DFT results

[DFT-PBEsol] alpha-quartz SiO2(10-10) carrying 7.6 vicinal silanols per square nanometre, band of the antisymmetric Si-C stretch of CH3 bonded to Si (mixed with the rock of CH3 bonded to Si; one mode per cell) at the reacting site after the step O-H* + SiMe3(NMe2) → O-SiMe3* + HNMe2, computational cell 1.3 nm² in area (remark: such values missed their lab check in r2SCAN+rVV10; the product may have lower forms; less sure, as it couples to atoms that were held): harm. freq. = 674 cm-1